Calculated properties

| crystal | symmetry | case | theory | remark | result |
|---|---|---|---|---|---|
| reactant complex of the gas-phase protolysis MgCp2 + N2H4 → Mg(NH2NH)Cp + CpH | - | 2S+1 = 1 | r2SCAN-D4//ωB97X-D3(BJ) | not checked against measurements | relative enthalpy ΔH at 298 K (isolated reactants taken as zero) -41.2 kJ/mol |
| WCl4(AsH3)⁺ + O + 2e⁻ channel in electron ionization of gaseous WOCl4(AsH3) | - | - | CCSD(T)//ωB97X-D3(BJ) | not checked against measurements; some of this molecule's thresholds have a large triples correction | 0 K thermochemical limit for the reaction 13.66 eV |
| second reaction intermediate of W-O bond breaking in the wet etching of WO3 by aqueous HF2⁻ (cluster model WO2(OH)-OWO2OH) | - | 1 further explicit water, etchant at 1 mol/L, a path on which the metal first binds the new group; at this point: with the bond whole and a new group other than water on the metal | ωB97M-V/SMD//B3LYP-D4 | - | W–O(leaving group) Wiberg bond index 0.67; net atomic charge of the tungsten centre from intrinsic atomic orbitals 2.12 e; leaving O atom charge (IAO) -0.82 e |
| α-quartz SiO2 | P3221 | vacancy of O next to a vacancy of Si, in its lowest form at each charge | DFT-HSE06 | depends on the cell's size; not checked against measurements | ε(-/2-) − Ev 4.41 eV; pressure coefficient of ε(-1/-2) − EV -477 meV/GPa; rate of change with pressure of EC − ET for the (-1/-2) level 582 meV/GPa |
| silicon vacancy on the (103)-oriented surface of C11b-structured MoSi2 with both Mo and Si in the terminating layer | - | surface reconstruction not considered | DFT-PBEsol | not checked against measurements; this ideal face wouldn't be stable in equilibrium; may not be converged with the cell's size | effective formation energy for the stoichiometric composition of the bulk at 300 °C, relative to that bulk 1.41 eV |
| HfZrO4 | Pc | F on O's site next to N on O's site, polar orthorhombic phase, Hf and Zr in alternate (001) planes, charge +1, spin 1/2, on the O site with 1 Hf and 2 Zr at a mean 2.11 Å and the O site with 2 Hf and 1 Zr at a mean 2.11 Å, about C1 symmetry, nucleus: O with 2 Zr at 2.03 to 2.14 Å and 1 Hf at 2.14 Å, 2.82 Å from the atom with the most spin | DD-PBE0 on HSE06 geometries | this charge is never the stable one | ¹⁷O Fermi contact term -9.11 MHz; anisotropic ¹⁷O hyperfine coupling constant b (A∥ = a + 2b) -4.12 MHz; eQV_zz/h at the ¹⁷O nucleus 1.73 MHz; spin density integrated over the atom's Voronoi cell 0.023 electrons |
| amorphous oxide of In and Zn in the atomic ratio 1:5 | - | O atom (bonded to 4 Zn; 3.90 Å from the defect) at interstitial H (charge -1; as H on metal; nearest metals Zn at 1.6 Å, Zn at 1.9 Å, Zn at 2.1 Å, Zn at 3.0 Å and Zn at 3.1 Å) | LAK on r2SCAN geometries | such values missed their lab check; a learned potential made the glass; usually not the lowest form at this charge | ¹⁷O quadrupolar coupling constant C_Q 1.42 MHz |
| OH-terminated m-HfO2(-111) (terminal OH: 2.3 nm⁻², bridging OH: 2.3 nm⁻²) | - | Cl atom (bonded to Ge, and to Hf of the surface) of intact adsorbed GeCl4, adsorbed at an areal density of 0.76/nm² | r2SCAN on r2SCAN+rVV10 geometries | at best metastable, as a reacted form is lower | ground-state Bader charge of Cl -0.60 e; Bader atomic charge q(Cl) in the core-hole final state, hole charge counted 0.04 e; adsorbate Bader electron gain in the core-hole state (overstates charge transfer) 0.23 |
| an O vacancy with added H near the interface of Al2O3 on In-terminated InAs(001) | - | 0.4 Å into the amorphous Al2O3 from interface 1, the upper cation-terminated (001) face of InAs against Al2O3 | HISS | one site in one model; the passivant doesn't stay bonded at the defect; includes a wider rearrangement of the stack; its depth differs with its charge; the same calculation in HSE06 missed its lab check | (+3/+1) charge transition level above the VBM of InAs 0.28 eV |
| polar orthorhombic (Pca21) HfO2 with Y on 12.5% of the cation sites and compensating vacancies on 3.12% of the O sites | - | clamped to the polar phase's (111) plane at +2% biaxial strain, in its own lowest orientation, one quasi-random Hf28Y4O62 cell | DFT-PBEsol | not checked against measurements | total energy difference with respect to the Pca2_1 ferroelectric film 0.0 meV per formula unit |
| luzonite Ga3AlAs4 | - | H-for-As substitution, atomically ordered alloy | r2SCAN with HSE06 band edges | a further charge may be stable | highest stable charge state 2 e; minimum stable charge state -2 e |
| Ruddlesden-Popper-type Sr5Ti4O13 in which Sr is partly replaced by La and Na (1 and 1, respectively, per 2 formula units) | - | lowest-energy arrangement found, stress-free, in C2, axes from the undistorted RP structure with a ≤ b | DFT (LDA) | not checked against measurements; functionals disagree on whether it's polar; its symmetry isn't settled; includes local shifts around the defects | mean Ti polar displacement ⟨ua⟩ 0.000 Å; mean Ti polar displacement along the b axis 0.000 Å; mean polar off-centring of titanium along the c axis 0.046 Å |
| clean Ir(111) surface | - | gain peak (mostly the Si-H stretch of SiH bonded to three Ir) in the infrared difference spectrum (after less before, reacting groups only, field normal to the surface, 20 cm-1 line width) of the step SiH2Cl* → SiH2* + Cl* (earlier: SiH2Cl2 dissociates at its bond to Cl), A_cell = 1.0 nm² | r2SCAN+rVV10 | such values missed their lab check in r2SCAN+rVV10; one H had left the Si atom beforehand, which the equation doesn't show; the product may have lower forms | harmonic wavenumber 2209 1/cm |
| reaction Ti(N(CH3)2)3(Cp)* + H* → Ti(N(CH3)2)3* + CpH* on Si-terminated C49-TiSi2(021) (axes a < c < b) | - | - | r2SCAN+rVV10//rev-vdW-DF2 | the same calculation in rev-vdW-DF2 missed its lab check; the path may rise further; only an estimate, as no saddle converged | E_act vs. separately adsorbed reactants 1.98 eV |
| AlN(10-10) (clean surface) | - | reaction Si2H6(g) → SiH3* + SiH3* (dissociative adsorption; SiH3 goes to the N atom and SiH3 to the Al atom) at two top atoms that face each other across a trough (bare Al and bare N), lateral cell size 1.23 nm² | rev-vdW-DF2//r2SCAN+rVV10 | not checked against measurements; other bonds change too; the product isn't quite the equation's | energy of reaction from isolated reactants to product -2.01 eV |
| a shorted capacitor of tetragonal (P4mm) PbTiO3 (001) between Pt(001) electrodes | - | 17 cation planes thick, ending in PbO, fcc Pt strained to fit the film, abrupt single-domain model, with Ba in place of all the outermost cations at its top interface, polarized toward the top interface | RPBE on r2SCAN+rVV10 geometries | not checked against measurements; carriers spilled into the film in r2SCAN+rVV10, so barriers and fields reflect a pinned band edge, not the interface | out-of-plane electric field in the film (negative when opposite to the polarization) -3.5 MV/cm |
| amorphous In-Zn oxide (In:Zn = 1:2) | - | O atom (of a hydroxyl; neighbours Zn at 2.11 Å (which has 5 O), Zn at 2.13 Å (4 O), In at 2.32 Å (5 O); H at 0.989 Å; 0.99 Å from the defect) at interstitial H (charge +1; as a hydroxyl; nearest metals Zn at 2.4 Å, Zn at 2.5 Å, Zn at 2.6 Å, In at 2.7 Å and Zn at 3.0 Å) | LAK on r2SCAN geometries | such values missed their lab check; a learned potential made the glass | ¹⁷O quadrupolar coupling constant C_Q -4.79 MHz; quadrupole asymmetry parameter η 0.68 |
| Te substituting for Cu at the Σ9 (221)[1-10] symmetric tilt grain boundary in fcc Cu | - | one Te atom per 0.39 nm² of boundary, pulled along its normal at 0 K with the lateral lattice held, 80-site bicrystal 5.1 Å across at its narrowest with boundaries 12 Å apart, strain counted from the clean bicrystal's length, tension positive | DFT-PBEsol | not fully relaxed; a rearranged structure's, as it has already given way in part | normal traction at 17.25% strain 7.4 GPa; normal traction at 18% strain 6.4 GPa; normal traction at 21% strain 7.8 GPa; normal traction at 24% strain 7.4 GPa |
| amorphous In-Ga oxide (In:Ga = 1:5) | - | O atom (bonded to 2 In and 2 Ga; 3.79 Å from the defect) at an O vacancy with one H 3.0 Å away (charge -1; as H on metal; the missing O was bonded to 3 Ga; the metals nearest to the vacant site are Ga at 1.4 Å, Ga at 1.7 Å, Ga at 2.2 Å, Ga at 3.5 Å and Ga at 3.5 Å) | LAK on r2SCAN geometries | such values missed their lab check; a learned potential made the glass; metals trap two of the electrons, and in HSE06 such forms are almost never as stable as charge +1; includes a lasting rearrangement of the glass | ¹⁷O quadrupolar coupling constant C_Q 2.76 MHz |
| Ta(110) clean surface | - | reaction Hf(NMe2)4 → Hf(NMe2)3* + NMe2* (dissociative adsorption), lateral cell area of 1.23 nm² | r2SCAN+rVV10 | - | TS bond length of the Hf–N bond that is cleaved 2.92 Å; lower bound on the size of the imaginary frequency along the reaction coordinate at the TS 34 1/cm |
| amorphous In-Ga oxide (In:Ga = 3:1) | - | In atom (bonded to 5 O; 3.55 Å from the defect) at interstitial H (charge -1; as a hydroxyl; nearest metals In at 2.6 Å, In at 2.6 Å, In at 2.9 Å, In at 3.2 Å and In at 3.5 Å) | LAK on r2SCAN geometries | such values missed their lab check, which had only other elements; a learned potential made the glass; metals trap two of the electrons, and in HSE06 such forms are almost never as stable as charge +1; the sign means little, as η is near 1 | ¹¹⁵In C_Q 275 MHz |
| bare (110) face of NiAl | - | N atom (in a molecule with no bond to the surface; bonded to 2 C and Ta; N-C 1.44 to 1.45 Å, N-Ta 2.04 Å; one of 4 alike) of intact adsorbed Ta(NMe2)5, adsorbed at an areal density of 1.08/nm² | r2SCAN ΔSCF on r2SCAN+rVV10 geometries | not checked against measurements; the hole is probably overscreened in this small cell | core-level N 1s binding-energy shift (relative to N bonded to 2 C and Ta in gaseous Ta(NMe2)5, a mean over 4 such atoms, after adding the adsorbate-free surface's work function) -0.40 eV; final-state (screening) part of the N 1s shift (relative to N bonded to 2 C and Ta in gaseous Ta(NMe2)5, a mean over 4 such atoms, after adding the adsorbate-free surface's work function) -1.13 eV |
| oxidation of the Si–Ge linkage in the SiGe model compound SiF3–Ge(SiH3)3 with AcOOH in H2O | - | stepwise oxidation mechanism, 3 additional explicit waters, etchant concentration 1 mol/L | PBE0-D3(BJ)/SMD//B3LYP-D4 | this method missed its lab check; ωB97M-V's barriers for Ge and SiGe are far above those from measured etch rates | Gibbs free energy barrier at 25 °C (largest rise from the reactants or any preceding minimum) 46.2 kJ/mol; log10 of the pseudo-first-order Eyring rate constant per bond in s⁻¹ at 25 °C and 1 mol/L etchant 4.7 |
| amorphous InGaZnO4 with 6.9 OH per nm² | - | band of the C-C stretch of CH3 bonded to C (mixed with the rock of CH3 bonded to C; the lower in wavenumber of 2 such; 2 modes per cell) at the reacting site after the step O-H* + Si(OEt)4 → O-Si(OEt)3* + EtOH, 1.2 nm² cell | r2SCAN+rVV10 | not checked against measurements; one small patch, and a learned potential made the glass; the product may have lower forms | IR intensity per cell with the field normal to the surface 1.5 km/mol |
| zincblende GaP | - | As-for-Ga substitution, charge -1, spin 1/2, about C3v symmetry, nucleus: Ga with 4 P at 2.35 to 2.36 Å, 6.97 Å from the atom with the most spin, mean of 3 alike | PBEsol on HSE06 geometries | a mean over unlike nuclei or directions; the isotropic part lacks core polarization | isotropic hyperfine parameter a(⁶⁹Ga) 39.2 MHz; axial hyperfine coupling constant b of ⁶⁹Ga (with A∥ = a + 2b) 1.22 MHz |
| Hf2Si2O5N2 in the amorphous state | - | reaction Si-O + HCl → Si-Cl + H-O of one molecule with one Si-O bond, reaction at one typical bond 1.7 Å long, with 3 O and 1 N around the attacked silicon and 2 Si and 1 Hf around the outgoing oxygen, whose remaining bonds lie 121° and 127° from the reacting bond | PBE0-D3(BJ) on r2SCAN+rVV10 geometries | the same calculation in r2SCAN+rVV10 missed its lab check on reaction energies; a learned potential made the glass; other bonds change too; the search is unsure in glasses with a metal; the molecule splits at another bond first | reaction energy ΔE referenced to the isolated molecule and the bare glass, negative if favorable 2.85 eV |
| dissociation SiH2I2* → SiHI2* + H* on the mixed Ni/Si-terminated NiSi(111) surface precovered with 1.9 dmap per nm² | - | 1.54 nm² cell, dmap: 1-dimethylamino-2-propoxide | rev-vdW-DF2 | this method missed its lab check on clean surfaces' barriers; the layer rearranges into a lower form than its reference; the layer has a lower arrangement that the search missed | Ea of the reverse step, with the products adsorbed apart as the reference 1.20 eV |
| beta-Si3N4 | - | defect pair of O at an interstitial site and O at an interstitial site, N↑ − N↓ equivalent to 1 μB at q = -1 and 0 μB at q = -2 | DFT-r2SCAN | such values missed their lab check | effective phonon energy ħΩ in charge state -1, along the -1/-2 configuration coordinate 37 meV; structural relaxation energy of the q = -2 state from the atomic positions of the q = -1 state 1.42 eV; S (q = -2, from the q = -1 geometry) 32; effective phonon energy ħΩ in charge state -2, along the -1/-2 configuration coordinate 40 meV; PL band width W(0 K) for electron capture by the -1 state 0.57 eV |
| interstitially incorporated Pt in amorphous MoN | - | relaxed from the largest voids, site-averaged | DFT-r2SCAN | a learned potential made the glass | Bader partial charge of platinum at rest, not at the saddle point -0.40 e; Pt Bader volume at the local minimum 19.2 Å³; μ(Pt) at the equilibrium site 0 Bohr magnetons; separation of the platinum atom from its closest neighbor in the relaxed state 2.19 Å |
| Ga vacancy with added H near the interface of SiO2 on the polar faces of GaN | - | 3.3 Å into the GaN from its (0001) gallium-face interface with SiO2 (interface 1) | HISS | one site in one model; one charge is only metastable; the defect moves or rebonds away from this site; a broken-symmetry spin state; the same calculation in HSE06 missed its lab check | (+2/+1) charge transition level above the VBM of GaN -0.51 eV |
| CH3 adsorbed on Al/Sc-terminated Al3Sc(111) precovered with 2.5 Me-amd per nm² | - | 2.03 nm² cell, Me-amd: N,N'-dimethylacetamidinate | optB88-vdW//rev-vdW-DF2 | the same calculation in rev-vdW-DF2 missed its lab check on clean surfaces | Ead (negative = bound) -2.00 eV |
| cubic Mo3Si | Pm-3n, No. 223 | Li-for-Si substitution | PBEsol on r2SCAN geometries | not checked against measurements | heat of solution of lithium (references: bulk Li and bulk Si) 2.22 eV |